DFT results

| formula | system | method | unsigned imaginary frequency νi [cm⁻¹] | additional inter-reactant F–Cl bond distance [angstrom] | F-Cl MBO (additional reactant–reactant bond) | Hirshfeld group charge Q of the atoms originating from the first reactant [e] | net spin population on the first reactant fragment |
|---|---|---|---|---|---|---|---|
| transition state for gas-phase ligand exchange between IrF6 and BCl3 to give IrClF5 and BCl2F | quartet path, step 1 of 2 | ωB97X-D3(BJ) | 132 | 2.41 | 0.16 | -0.20 | 2.12 |